{"formula": "polar o-phase (Pca21) Hf0.5Zr0.5O2 (100) film with 6 layers of metal ions and vacuum on both sides", "case": "polar axis: c, ordering: alternate Hf and Zr planes, adsorbate loading per face: 2 H2O per 26 Å²", "xc": "r²SCAN+rVV10", "remark": "not checked against measurements", "surface excess stress parallel to the cell edge of length 5.04 Å (positive values indicate tension) [N/m]": 1.03, "surface stress f⊥ (perpendicular to the 5.04 Å cell edge, positive for tension) [N/m]": -1.69, "absolute in-plane shear surface stress parallel to the 5.04 Å cell edge [N/m]": 0.21}
{"formula": "WC", "sg": "P-6m2, No. 187", "case": "free-standing 0.83 nm diameter [10-10] nanowire, 26 atoms per unit cell, composition W13C13", "xc": "DFT-r2SCAN", "remark": "magnetic here, unlike the bulk, perhaps spuriously; another spin state competes", "largest atomic moment, m_max [Bohr magnetons]": 0.17, "minimum atomic magnetic moment m_min (negative when opposite to the largest moment) [Bohr magnetons]": -0.03, "signed sum of atomic magnetic moments in the 26-atom cell [Bohr magnetons]": 0.40}
{"formula": "SiCl2F2 adsorbed on the Si-terminated Mo5Si3(110) surface", "xc": "r²SCAN+rVV10//rev-vdW-DF2", "remark": "the same calculation in rev-vdW-DF2 missed its lab check", "adsorption energy E_ads (negative = bound) [eV]": -0.37, "formation energy with HF(g), SiH4(g), HCl(g) and H2(g) as reference species [eV]": -4.79}
{"formula": "epsilon-NiIn", "sg": "P6/mmm", "xc": "r²SCAN + SOC + Boltzmann transport", "remark": "the same calculation in r2SCAN missed its lab check", "ρa(673 K), phonon-limited [μΩ-cm]": 60.8, "c-axis phonon-limited resistivity at 673 K [μΩ-cm]": 8.65, "phonon-limited electrical resistivity at 673 K, averaged over directions [μΩ-cm]": 20.2}
{"formula": "H3O⁺-promoted acid hydrolysis of the Si–N bond at the SiF2-NH unit of the silicon nitride model ring SiF2NH(SiH2NH)2 in water", "case": "3 added explicit waters, c(etchant) = 1 mol/L, along the associative path", "xc": "ωB97M-V/SMD//B3LYP-D4", "remark": "this method missed its lab check", "electronic energy of the sixth transition state relative to the separated reactants (2 H transfers) [kJ/mol]": -92.0, "electronic energy of the seventh intermediate relative to the separated reactants (adduct) [kJ/mol]": -93.2, "electronic energy of the seventh transition state relative to the separated reactants (Si-N breaks) [kJ/mol]": -67.7, "ΔE_elec of the product complex vs. separated reactants [kJ/mol]": -144.9}
{"formula": "alpha-Al2O3", "case": "silicon incorporated on the aluminum sublattice paired with a vacancy on the aluminum sublattice, C3 geometry, q = -2", "xc": "DFT-r2SCAN", "mean separation of the defect's silicon atom from 3 neighbouring oxygen atoms [Å]": 1.772, "total spin magnetic moment [Bohr magnetons]": 0}
{"formula": "aqueous conversion of [Hf(NO2)(OH)3(H2O)2] (distorted octahedral, singlet, ligand bound by 1 O) to [Hf(NO2)(OH)3(H2O)] (octahedral, singlet, ligand bound by 2 O)", "case": "balanced by liquid water; ligand, in any protonation state: nitrite", "xc": "ωB97M-V/SMD//B3LYP-D4 with no outer waters", "remark": "not checked against measurements", "ΔG°(25 °C) [kJ/mol]": 4.3}
{"formula": "2H-WSe2", "sg": "P63/mmc", "case": "N on Se's site next to a vacancy of Se, 2H polytype, at the measured lattice, charge -1", "xc": "DFT-r2SCAN", "remark": "such values missed their lab check, which had only other elements; the ground state's spin is unsure", "W 4f initial-state CLS (binding-energy scale, perfect-crystal reference) of one atom at a distance of 1.6 Å from the defect centre [eV]": -0.28, "initial-state Se 3d core-level binding-energy shift relative to the perfect crystal (single atom 2.7 Å from the defect center, lower value of the 2 inequivalent sites at that distance) [eV]": -0.48, "initial-state chemical shift of the selenium 3d binding energy, referenced to the perfect lattice, for the atom with the higher value of 2 distinct kinds lying 2.7 Å from the centre of the defect [eV]": -0.42, "W 4f initial-state CLS (binding-energy scale, perfect-crystal reference) of one atom at a distance of 2.7 Å from the defect centre [eV]": -0.38, "W 4f initial-state CLS (binding-energy scale, perfect-crystal reference) of one atom at a distance of 2.8 Å from the defect centre [eV]": -0.29, "Se 3d initial-state CLS (binding-energy scale, perfect-crystal reference) of one atom at a distance of 3.5 Å from the defect centre [eV]": -0.49}
{"formula": "amorphous In-Ga-O with In:Ga = 3:1", "case": "In atom (neighbours O at 2.04, 2.09, 2.13, 2.19 and 2.37 Å; nearest metal In at 3.24 Å; 2.88 Å from the defect) at interstitial H (charge +1; as a hydroxyl; nearest metals In at 2.5 Å, In at 2.7 Å, In at 2.7 Å, In at 2.9 Å and In at 3.2 Å)", "xc": "HSE06 on r²SCAN geometries", "remark": "such values missed their lab check, which had only other elements; a learned potential made the glass", "C_Q(¹¹⁵In) [MHz]": -109, "quadrupolar asymmetry": 0.66}
{"formula": "hexagonal GaN (P63mc) with Zn substituting for 6.25% of the Ga atoms (2.7×10²¹ cm⁻³)", "case": "neutral dopants in a periodic supercell, undoped r2SCAN lattice parameters, without SOC", "xc": "DFT-r2SCAN", "remark": "not checked against measurements", "VBM position above EF in the charged, jellium-compensated undoped cell with the same hole count [eV]": 0.266}
{"formula": "amorphous InGaZnO_x (In/Ga/Zn molar ratio 1/3/6)", "case": "Ga atom (bonded to 4 O; 2.83 Å from the defect) at an O vacancy (charge +2; the missing O was bonded to 1 Ga and 3 Zn; nearest metals Zn at 2.0 Å, Zn at 2.5 Å, Zn at 2.7 Å, Ga at 2.8 Å and Ga at 3.1 Å)", "xc": "DFT-r2SCAN", "remark": "such values missed their lab check; a learned potential made the glass; includes a lasting rearrangement of the glass", "C_Q(⁷¹Ga) [MHz]": 22.0, "quadrupolar asymmetry": 0.81}
{"formula": "3R-MoS2", "case": "antimony incorporated on the molybdenum sublattice, each chemical potential set to the energy per atom of the pure element", "xc": "rev-vdW-DF2 with HSE06 band edges", "remark": "not checked against measurements", "defect formation energy at mid-gap [eV]": 5.13, "most stable charge state with the Fermi level at midgap [e]": -1}
{"formula": "the second transition state in the aqueous cleavage of the Si-O bond of Si(CH3)3-OSi(OH)3 (a cluster model of a silylated oxide or low-k film) by water (helped by ethylenediamine)", "case": "3 further explicit waters, etchant at 1 mol/L, associative path; at this point: Si-O breaks", "xc": "ωB97M-V/SMD//B3LYP-D4", "Si–O(leaving group) Wiberg bond index": 0.21, "charge of the central Si in Knizia's intrinsic atomic orbital scheme [e]": 1.52, "charge of the departing O atom in the intrinsic atomic orbital basis [e]": -1.06}
{"formula": "amorphous InGaZnO_x (In/Ga/Zn molar ratio 5/1/3)", "case": "In atom (bonded to 5 O at 2.04 to 2.16 Å), melt-quench model no. 2, without defects", "xc": "HSE06 on r²SCAN geometries", "remark": "such values missed their lab check, which had only other elements; a learned potential made the glass", "C_Q(¹¹⁵In) [MHz]": 136}
{"formula": "the gas-phase dissociation SnH(vinyl) → Sn(vinyl) + H", "xc": "r²SCAN-D4//ωB97X-D3(BJ)", "remark": "not checked against measurements", "BDE(0 K) [eV]": 2.55}
{"formula": "polar orthorhombic (Pca21) Hf0.5Zr0.5O2 with Y on 3.12% of the cation sites and H on 1.56% of the anion sites", "case": "stress-free, one quasi-random Zr16Hf15YO63H cell, single domain, axis 1 the long one and 3 along the polarization as counted from fluorite", "xc": "DFT (LDA)", "remark": "not checked against measurements", "stiffness tensor element c44 [GPa]": 89, "stiffness tensor element c55 [GPa]": 94, "stiffness tensor element c66 [GPa]": 132}